Calculated properties

HSEsol gives the Au_Ni defect in NiPt2Hf (P4/mmm) (25% Au-doped) a density of states within about 0.4 eV of the Fermi level of 0.356 states/eV per atom.

DFT-PBEsol predicts that the neutral O_i defect in Zr3C2Si (P6_3/mmc) (36 atoms/cell) has a density of states within about 0.4 eV of the Fermi level of 0.277 states/eV per atom.

hybrid DFT (HSE06) predicts that the Pb_In defect in InPd2S3 (P-3m1) (site fraction 1/6) (remark: doubtful: the cells may differ in a second way, such as a distortion that only some of them made, so their differences needn't come from the stated change) has a density of states within about 0.4 eV of the Fermi level of 0.210 states/eV per atom.

DFT (r2SCAN) predicts that the neutral Ga_Cu defect in Ga2CuIr2FeHf2 (P-4m2) (32 atoms/cell) has a density of states within about 0.4 eV of the Fermi level of 0.504 states/eV per atom, a spin polarisation near the Fermi level of 3.10 %, a net spin moment of the cell of 4.95 μB and a largest spin moment on one atom of 1.726 μB.